cubic CrCs₂F₆ [Fm-3m], (110) surface plane, 9.4 Å thick film by r2SCAN => ionization energy 6.59 eV
monoclinic CaF₆Mn [C2/m], (010) surface plane, 8.6 Å thick film by LDA => ionization energy 7.11 eV
CuF3 [C2/m], sheet, 2 layers by HISS => ionization energy 12.73 eV
monoclinic AuNaSe₂ [P2₁/c], (010) surface plane, 8.4 Å thick film by HSE06 => ionization energy 5.22 eV
2H-CdI₂ [P-3m1], two-dimensional crystal, 1L nanosheet by PBE0@PBE => ionization energy 7.31 eV
CsVMo2O8 [P-3m1], (10-10) surface, 4.9 Å film by PBEsol => ionization energy 5.27 eV
monoclinic SiTe [C2], two-dimensional crystal, 3 monolayers by LDA => ionization energy 4.12 eV
monoclinic AlAuS₂ [P2/c], (010) surface plane, 14.1 Å thick film by PBEsol => ionization energy 5.27 eV
ZnGeN2 [R3m], (11-20) surface, 4.8 Å film by PBEsol => ionization energy 5.68 eV
monoclinic ordered InTe₀.₂₅Se₀.₃₇₅S₀.₃₇₅ [Cm], two-dimensional crystal, 2 monolayers by LDA (remark: doubtful) => ionization energy 5.48 eV
orthorhombic BaSe₂Zn [Pnma], (001) surface plane, 15.2 Å thick film by r2SCAN => ionization energy 5.11 eV
monoclinic Sb₂Te₅ [C2/m], two-dimensional crystal, 2 monolayers by optB86b-vdW => ionization energy 5.13 eV
monoclinic CoGeO₃ [C2/c], (001) surface plane, 4.9 Å thick film by GAM => ionization energy 5.37 eV
WTe2 [P-6m2], sheet, 3 layers by LDA+SOC (remark: doubtful) => ionization energy 4.72 eV
monoclinic NaPSe₃ [C2/m], (010) surface plane, 15.3 Å thick film by PBEsol => ionization energy 4.39 eV
HgPtCl6 [C2/m], sheet, 1 layer by rVV10 => ionization energy 6.78 eV